First-principles data

DD-PBE0 on HSE06 geometries predicts that a complex of a substitutional Ge dopant and a substitutional N dopant in Si (elemental silicon) (charge 0, spin 1/2, about C3v symmetry, nucleus: Ge with 3 Si at 2.37 Å, part of the defect and with the most spin) (remark: sensitive to the k-mesh) has a net spin on the atom (in its Voronoi cell) of 0.452 electrons. PBEsol on HSE06 geometries predicts that a complex of N at the C position and the N interstitial in 4H-carborundum (4H polytype, charge +1, spin 1/2, on the quasi-cubic site of C, about Cs symmetry, nucleus: Si with 2 N at 1.67 to 1.85 Å and 2 C at 1.86 Å, 2.45 Å from the atom with the most spin) has a net spin on the atom (in its Voronoi cell) of 0.033 electrons. r2SCAN on HSE06 geometries gives Mo at the Hf position in monoclinic hafnium dioxide (charge -3, spin 1/2, about C1 symmetry, nucleus: Hf with 7 O at 1.99 to 2.29 Å, 3.89 Å from the atom with the most spin) (remark: this charge is never the stable one) a net spin on the atom (in its Voronoi cell) of 0.002 electrons. r2SCAN on HSE06 geometries predicts that Mn at the Si position in β-trisilicon tetranitride (P6<sub>3</sub>/m) (charge -2, spin 5/2, about Cs symmetry, nucleus: Si with 4 N at 1.65 to 1.76 Å, 3.04 Å from the atom with the most spin, mean of 2 alike) has a net spin on the atom (in its Voronoi cell) of 0.016 electrons.